tetragonal In1 La2 O2 in #139, (001)-plane biaxial strain: -1.6% by r2SCAN → lattice constant a 3.978 Å, lattice constant c 15.22 Å, density 5.854 g/cm³, mean distance to the nearest neighbour 2.641 Å, shortest distance from In to its first shell of neighbours 3.796 Å, longest distance from In to its first shell of neighbours 4.294 Å
CS2 in P42/mnm, at 1.5 GPa by r2SCAN+D3(BJ) → lattice constant a 4.942 Å, lattice constant c 5.630 Å, density 1.839 g/cm³, mean distance to the nearest neighbour 1.548 Å, mean distance from the S site to its first shell of neighbours 1.548 Å; vs observed: CS2 (Cmce) at ambient pressure: density 1.554 g/cm³
trigonal Ni5 Rh4 Ru1 in #156, (0001)-plane biaxial strain: +2.25% by r2SCAN → lattice constant a 2.694 Å, lattice constant c 20.27 Å, density 10.51 g/cm³, mean distance to the nearest neighbour 2.527 Å, shortest distance from Ru to its first shell of neighbours 2.511 Å, longest distance from Ru to its first shell of neighbours 2.694 Å
rhombohedral Co1 F6 Tl1 in #148 by r2SCAN → lattice constant a 5.081 Å, lattice constant c 14.24 Å, density 5.904 g/cm³, mean distance to the nearest neighbour 1.940 Å
PtZn2Ge in P63/mmc, -1.5% biaxial strain in the (0001) plane by r2SCAN → lattice constant a 4.231 Å, lattice constant c 8.022 Å, density 10.64 g/cm³, mean distance to the nearest neighbour 2.531 Å, shortest distance from Zn to its first shell of neighbours 2.620 Å, longest distance from Zn to its first shell of neighbours 2.811 Å
Ba2RhPdSn4 in Amm2, at 6 GPa by r2SCAN → lattice constant a 7.547 Å, lattice constant b 4.353 Å, lattice constant c 12.15 Å, density 7.977 g/cm³, mean distance to the nearest neighbour 2.848 Å, shortest distance from Sn to its first shell of neighbours 2.700 Å
trigonal I1 O6 Sr1 Tl1 in #149 by HSE06 → lattice constant a 5.507 Å, lattice constant c 5.238 Å, density 6.216 g/cm³, mean distance to the nearest neighbour 1.991 Å, shortest distance from I to its first shell of neighbours 1.874 Å, longest distance from I to its first shell of neighbours 1.874 Å
tetragonal Au4 Ba2 Ga1 Ge3 in #115 by PBEsol → lattice constant a 4.573 Å, lattice constant c 10.52 Å, density 10.19 g/cm³, mean distance to the nearest neighbour 2.796 Å
rhombohedral Ga1 In1 N7 Sc5 in #160 by r2SCAN → lattice constant a 3.184 Å, lattice constant c 54.28 Å, density 5.303 g/cm³, mean distance to the nearest neighbour 2.236 Å
Mo3Se2Te4 in P3m1 by r2SCAN+D3(BJ) → lattice constant a 3.453 Å, lattice constant c 21.27 Å, density 7.227 g/cm³, mean distance to the nearest neighbour 2.657 Å
rhombohedral Au3 Bi1 In1 Sn1 in #146 by r2SCAN → lattice constant a 6.584 Å, lattice constant c 11.21 Å, density 12.24 g/cm³, mean distance to the nearest neighbour 2.868 Å
NbO in Pm-3m, +0.75% uniaxial strain along [111] by r2SCAN → lattice constant a 4.222 Å, density 7.211 g/cm³, mean distance to the nearest neighbour 2.111 Å, shortest distance from O to its first shell of neighbours 2.111 Å, longest distance from O to its first shell of neighbours 2.111 Å, mean transverse strain -0.223 %; vs observed: unstrained NbO (Pm-3m): a = 4.21 Å (X-ray diffraction), density 7.3 g/cm³ (X-ray)
Sr2Ti3O8 in C2/m by r2SCAN → lattice constant a 11.74 Å, lattice constant b 6.146 Å, lattice constant c 5.132 Å, density 4.265 g/cm³, mean distance to the nearest neighbour 2.012 Å, β of the conventional cell 110.0 °
Mn2Co2Al7 in C2/m by r2SCAN → lattice constant a 6.221 Å, lattice constant b 7.709 Å, lattice constant c 6.428 Å, density 4.626 g/cm³, mean distance to the nearest neighbour 2.438 Å, β of the conventional cell 104.0 °
MgHfZn in P4/nmm by r2SCAN → lattice constant a 3.277 Å, lattice constant c 10.70 Å, density 7.750 g/cm³, mean distance to the nearest neighbour 2.827 Å
rhombohedral Cu5 Ni1 Sn2 in #160 by r2SCAN → lattice constant a 4.267 Å, lattice constant c 20.91 Å, density 9.274 g/cm³, mean distance to the nearest neighbour 2.591 Å